{"compound": "an α-In2Se3-type monolayer of In2S2Se (S-In-S-In-Se from the bottom)", "system": "the polar form is the one with its fourfold metal below, uniform polarization reversal at fixed lattice, at the transition state", "method": "r2SCAN+rVV10", "remark": "not checked against measurements", "shortest In-S bond distance (In coordination number 6) [Å]": 2.52, "longest In–S contact around In in 6-fold coordination [Å]": 3.04, "In–S distance at In with 4 neighbours [Å]": 2.42, "shortest In-Se bond distance (In coordination number 4) [Å]": 2.59, "longest In–Se contact around In in 4-fold coordination [Å]": 2.63}